Simulation summary

1. ZrN (Fm-3m), substitutional Cu impurity at the Zr site: r2SCAN (remark: not checked against measurements) solution energy of Cu relative to bulk Cu and bulk Zr 3.98 eV
2. a-SiOₓ (x = 1.75, Si40O70 model), one Ar atom, lowest-energy site in one cell, centered 3.17 Å from the nearest atom of the pristine glass, shortest contact Ar–O 3.24 Å: r²SCAN+rVV10 (remark: not checked against measurements; the glass is a bond-switching model) incorporation energy relative to the isolated gas species (negative if bound) -0.27 eV, zero-point correction to the dissolution energy 0.01 eV